DFT results

[DFT (PBEsol)] BaSrZr2O6 in Amm2, no. 38 (remark: without LO-TO splitting): highest optical phonon frequency at Γ = 752 cm^-1